Simulation summary

When an O atom (bonded to 4 Zn; 2.75 Å from the defect) at an O vacancy holding one H (charge +1; as H on metal; the missing O was bonded to 1 In, 1 Ga and 2 Zn; nearest metals Ga at 1.9 Å, Zn at 2.0 Å, In at 2.1 Å, Zn at 2.6 Å and Ga at 3.5 Å) in InGaZnO4 quenched into the amorphous state at 270 K ps⁻¹ is calculated with r2SCAN meta-GGA (remark: such values missed their lab check; a learned potential made the glass), the nuclear quadrupole coupling constant C_Q of ¹⁷O is -2.65 MHz and the EFG asymmetry parameter η is 0.49.